Simulation summary

Task: estimate the r2SCAN with HSE06's shift result for amorphous ITZO (In:Zn:Sn = 62:22:16) (remark: a learned potential made the glass).
Answer: refractive index at 633 nm 2.131

Task: estimate the r2SCAN with HSE06's shift result for amorphous In82Zn18 oxide (remark: a learned potential made the glass).
Answer: refractive index at 633 nm 2.177

Task: estimate the r2SCAN with HSE06's shift result for amorphous In50Zn23Ga20Ge7 oxide (remark: a learned potential made the glass).
Answer: refractive index at 633 nm 2.034

Task: estimate the r2SCAN with HSE06's shift result for amorphous Ga-Zn-Si-O (cation ratio Ga:Zn:Si = 64:19:17) (remark: a learned potential made the glass).
Answer: refractive index at 633 nm 1.820

Q: What does r2SCAN with HSE06's shift give for amorphous Si59C21H20 at 2.322 g/cm³ (remark: a learned potential made the glass; this method failed a lab check: refractive index)?
A: The refractive index at 633 nm is 3.290.

Task: estimate the r2SCAN with HSE06's shift result for amorphous Bi46Ga40Te14 oxide (remark: a learned potential made the glass).
Answer: refractive index at 633 nm 2.160

Task: estimate the r2SCAN with HSE06's shift result for amorphous Sn-Si-Ga-O (cation ratio Sn:Si:Ga = 50:28:22) (remark: a learned potential made the glass).
Answer: refractive index at 633 nm 1.858

Q: What does r2SCAN with HSE06's shift give for amorphous IGTO (In:Sn:Ga = 59:27:14) (remark: a learned potential made the glass)?
A: The refractive index at 633 nm is 2.095.

Task: estimate the r2SCAN with HSE06's shift result for amorphous In50Sn29Zn21 oxide (remark: a learned potential made the glass).
Answer: refractive index at 633 nm 2.132

Q: What does r2SCAN with HSE06's shift give for amorphous Zn48In40Ga12 oxide (remark: a learned potential made the glass)?
A: The refractive index at 633 nm is 2.094.

Q: What does r2SCAN with HSE06's shift give for amorphous Al/Sn-doped In₂O₃ (16 cation % Al and 7 cation % Sn) (remark: a learned potential made the glass)?
A: The refractive index at 633 nm is 2.051.

Q: What does r2SCAN with HSE06's shift give for amorphous IGZO (In:Ga:Zn = 44:40:16) (remark: a learned potential made the glass)?
A: The refractive index at 633 nm is 2.026.

Task: estimate the r2SCAN with HSE06's shift result for amorphous In57Zn43 oxide (remark: a learned potential made the glass).
Answer: refractive index at 633 nm 2.162

Q: What does r2SCAN with HSE06's shift give for amorphous C56H26Si10B8 at 2.623 g/cm³ (remark: a learned potential made the glass; this method failed a lab check: refractive index)?
A: The refractive index at 633 nm is 2.474.

Q: What does r2SCAN with HSE06's shift give for amorphous Al₃₉.₈La₄.₉O₃₁.₅N₂₃.₈ (remark: a learned potential made the glass)?
A: The refractive index at 633 nm is 1.935.

Q: What does r2SCAN with HSE06's shift give for amorphous ITZO (Zn:Sn:In = 73:22:5) (remark: a learned potential made the glass)?
A: The refractive index at 633 nm is 2.076.

Q: What does r2SCAN with HSE06's shift give for amorphous Ga37In32Sn31 oxide (remark: a learned potential made the glass)?
A: The refractive index at 633 nm is 2.033.

Task: estimate the r2SCAN with HSE06's shift result for amorphous SiB₁.₆₅₂N₁.₆₉₆ (2.682 g/cm3) (remark: a learned potential made the glass; this method failed a lab check: refractive index).
Answer: refractive index at 633 nm 3.165

Q: What does r2SCAN with HSE06's shift give for amorphous Zn-Ge-Si-Sn-O (cation ratio Zn:Ge:Si:Sn = 53:25:13:9) (remark: a learned potential made the glass)?
A: The refractive index at 633 nm is 1.876.

Task: estimate the r2SCAN with HSE06's shift result for amorphous Zn-Ga-Si-In-O (cation ratio Zn:Ga:Si:In = 52:22:20:6) (remark: a learned potential made the glass).
Answer: refractive index at 633 nm 1.836

Task: estimate the r2SCAN with HSE06's shift result for amorphous SiC₀.₀₅₇N₀.₀₈ (2.356 g/cm3) (remark: a learned potential made the glass; this method failed a lab check: refractive index).
Answer: refractive index at 633 nm 4.269

Task: estimate the r2SCAN with HSE06's shift result for amorphous In56Mg21Ge16Zn7 oxide (remark: a learned potential made the glass).
Answer: refractive index at 633 nm 1.990

Task: estimate the r2SCAN with HSE06's shift result for amorphous In-Ga-Hf-O (cation ratio In:Ga:Hf = 64:23:13) (remark: a learned potential made the glass).
Answer: refractive index at 633 nm 2.060

Q: What does r2SCAN with HSE06's shift give for amorphous In61Si20Mg19 oxide (remark: a learned potential made the glass)?
A: The refractive index at 633 nm is 1.906.

Q: What does r2SCAN with HSE06's shift give for amorphous Ga26Sn26Al24Zn24 oxide (remark: a learned potential made the glass)?
A: The refractive index at 633 nm is 1.921.

Q: What does r2SCAN with HSE06's shift give for amorphous In40Zn39Sn21 oxide (remark: a learned potential made the glass)?
A: The refractive index at 633 nm is 2.125.

Q: What does r2SCAN with HSE06's shift give for amorphous Na/Ti-doped SiO₂ (12 cation % Na and 5 cation % Ti) (remark: a learned potential made the glass)?
A: The refractive index at 633 nm is 1.480.

Task: estimate the r2SCAN with HSE06's shift result for amorphous Zn-Sn-Mg-O (cation ratio Zn:Sn:Mg = 52:42:6) (remark: a learned potential made the glass).
Answer: refractive index at 633 nm 2.043

Q: What does r2SCAN with HSE06's shift give for amorphous Sn49In37Si14 oxide (remark: a learned potential made the glass)?
A: The refractive index at 633 nm is 2.002.

Q: What does r2SCAN with HSE06's shift give for amorphous N49Si35C16 at 2.818 g/cm³ (remark: a learned potential made the glass; this method failed a lab check: refractive index)?
A: The refractive index at 633 nm is 2.244.

Task: estimate the r2SCAN with HSE06's shift result for amorphous ZTO (Zn:Sn = 59:41) (remark: a learned potential made the glass).
Answer: refractive index at 633 nm 2.075

Task: estimate the r2SCAN with HSE06's shift result for amorphous ITZO (Sn:Zn:In = 56:37:7) (remark: a learned potential made the glass).
Answer: refractive index at 633 nm 2.079